Simulation summary

## GaBAl4N6 [Cm]
LDA results
remark: doubtful: it includes the strain energy of another functional's geometry
mixing enthalpy with respect to Cm GaAl₂N₃ and Cm BAl₂N₃: 58.95 meV per atom